First-principles data

BaSrZr2O6 in Amm2 | GGA-PBE | calculated bandgap 3.2 eV
WVS2Se2 in P-6m2, hexagonal | GGA-PBE | density of states within about 0.2 eV of the Fermi energy 0.185 states/eV per atom | DOS spin polarization near E$_F$ -10.80 % | largest on-site spin moment 1.153 Bohr magnetons
PbTi$_2$SnO$_6$ in P4/mmm, #123, at a pressure of 6 GPa | GGA-PBE | frequency of the lowest Γ-point optical mode (negative values denote imaginary frequencies) -165.4 1/cm
PbSrTi$_2$O$_6$ in P4/mmm, #123, at a pressure of 5 GPa | r²SCAN | cell length a 5.507 angstrom | c 3.896 angstrom | ρ 6.839 g/cc | average nearest-neighbor distance 2.107 angstrom | shortest bond length from Sr to its first coordination sphere 2.739 angstrom | longest Sr–X distance (X = first-shell neighbor) 2.753 angstrom
Y$_3$Ni$_3$Sb$_4$ in I$\bar{4}$3d, #220 | GGA-PBE | formation energy per atom -0.8 eV per atom
Ti3PtSi4 in P21/m, +2.4% uniaxial strain along [100] | PET-MAD-S 1.6 (machine-learned potential) | ΔE vs. the undeformed cell 2.979 meV per atom | uniaxial stress (tension positive) 2.670 GPa
ordered Si$_{0.5}$Ge$_{0.5}$ in P3m1, #156, -1.5% [1$\bar{1}$00] uniaxial strain, lateral dimensions fixed | Tersoff (force field) | frequency of the lowest Γ-point optical mode (negative values denote imaginary frequencies) 81.54 1/cm
HgCr2S4 in Fd-3m, +1.5% uniaxial strain along [001], other dimensions held | GGA-PBEsol | average nearest-neighbor distance 2.409 angstrom | shortest bond length from Hg to its first coordination sphere 2.513 angstrom | longest Hg–X distance (X = first-shell neighbor) 2.513 angstrom
Ru$_6$Ge$_2$Si in P$\bar{6}$, #174, +1% equibiaxial strain in (0001), other strain components zero | GGA-PBEsol | density of states within about 0.2 eV of the Fermi energy 0.819 states/eV per atom | ΔE vs. the undeformed cell 4.721 meV per atom | mean in-plane stress σ$_∥$ (positive = tensile) 5.392 GPa
NbTi$_2$VSi$_4$ in Pmmm, #47 | BLYP | density of states within about 0.2 eV of the Fermi energy 0.562 states/eV per atom
Gd$_3$Cu$_2$Ga$_7$ in R$\bar{3}$m, #166 | PBE+U | largest on-site spin moment 7.000 Bohr magnetons
ordered SrHf$_{0.5}$Ti$_{0.5}$O$_3$ in I4/m, #87, +2% [110] uniaxial strain | MACE-MPA-0 (machine-learned potential) | cell volume per atom 13 Å³ per atom